DFT results

Compound & Space group & Functional & Phonon-limited resistivity at 300 K along the most conductive direction (r2SCAN) [micro-ohm cm] & ρ_max/ρ_min over crystal directions in r2SCAN & ρph(77 K) from Ziman's formula with r2SCAN [micro-ohm cm] & r2SCAN phonon-limited TCR at 300 K [% per K] & Drude relaxation time at 300 K (r2SCAN) [fs] & Unscreened plasma frequency ωp from the r²SCAN functional [eV] \\
\hline
AlNiSi & F-43m & r2SCAN & 6.72 & 1 & 0.57 & 0.41 & 13.4 & 7.36 \\